Hf3Ga3Al4Tl2 (F222) by DFT-LDA (remark: doubtful: it includes the strain energy of another functional's geometry) → energy of mixing from HfGaAl2 and HfGaTl2 in the I4/mmm structure 10.85 meV/atom